{"formula": "Pb5S2I6", "sg": "C2/m", "case": "2D sheet, 2L", "xc": "HSE12s", "ionization potential [eV]": 6.33}
{"formula": "MoWSSe3", "case": "neutral vacancy on the selenium sublattice (site 1 of 3) in a sheet, 36-atom host supercell", "xc": "PBEsol", "remark": "doubtful", "electron affinity [eV]": 4.50}
{"formula": "InCuAg4", "sg": "Amm2", "case": "(010) surface, 7.4 Å thick layer", "xc": "HSE06", "density of states within about 0.2 eV of the Fermi level [states/eV per atom]": 0.263}
{"formula": "RuIr", "sg": "P-3m1", "case": "(10-10) surface, 9.4 Å film", "xc": "WC", "work function [eV]": 5.25}